DFT results

| crystal | symmetry | system | theory | remark | formation energy per atom [eV/atom] | lab value |
|---|---|---|---|---|---|---|
| ZnGePSb | Pmm2 | - | DFT-PBE | - | -0.04 | - |
| Li6BSi2 | P-62m | - | PET-OMat-S (machine-learned potential) | - | 0.04 | - |
| In3Al3N5P | P3m1 | - | PET-MAD-S 1.6 (machine-learned potential) | - | -0.61 | - |
| Ge2WO5 | C2/m | - | DFT-r2SCAN | doubtful: it includes the strain energy of another functional's geometry | -1.63 | - |
| Pt4S3Se5 | P3m1 | ordering with P3m1 symmetry, 12% of pairs unlike | rev-vdW-DF2 | - | -0.40 | - |
| strontium gallium tantalate | P4/mbm | - | DFT-r2SCAN | doubtful: it includes the strain energy of another functional's geometry | -3.05 | - |
| ScInSi2O7 | C2 | - | MACE-MPA-0 (machine-learned potential) | - | -2.86 | - |
| Pb2Si2CGe3 | Cmm2 | - | SevenNet-l3i5 (machine-learned potential) | - | 0.41 | - |
| intermetallic Cr3CuZn4 | Im-3m | - | PET-OMat-S (machine-learned potential) | - | 0.22 | - |
| GeCuPF | P4/mmm | - | DFT-r2SCAN | - | -0.58 | - |
| tungsten carbide | P6_3mc | - | PET-OMAD-S (machine-learned potential) | - | 0.54 | WC (P-6m2): formation enthalpy = -40.2 kJ/mol (298 K) |
| intermetallic Li2Mg4PtNi | R-3m | - | r2SCAN+rVV10 | doubtful: it includes the strain energy of another functional's geometry | -0.35 | - |